Computed values

HSE predicts that an O vacancy with 2 N in place of 2 O beside it near the interface of amorphous HfO2 on amorphous In2O3 (1.0 Å into the a-HfO2 from interface 1) (remark: one site in one model; involves a charge at which two N have bonded as N2 or its anion; the defect moves or rebonds away from this site; its depth differs with its charge; this method missed its lab check) has an A_iso(14N) of the atom with the highest spin population, q = +5 of 19.2 MHz.